Calculated properties

formula, space group, system, method, result
GaAlS3, -, two-dimensional (2D) nanosheet, hybrid DFT (HSE06), conduction band minimum below the vacuum level 3.48 eV
Ti3CoS6, R-3, "neutral Co-on-S antisite defect, 30-atom simulation cell", hybrid DFT (HSE06), electron spin polarization in an energy window around EF -61.25 %; total spin magnetic moment of the cell 4.086 μB; largest local spin magnetic moment μ_spin 2.163 μB
Ru5Rh3Pt2, P3m1, "Cu on the Rh site (site 3 of 3), doped with 16.7% copper", PBEsol+SOC, electronic density of states near the Fermi level (within about 0.4 eV) 1.141 states/eV per atom
Sn2WMo2S10, Cm, "sheet, 1 layer", rVV10, calculated minimum direct band gap 0.616 eV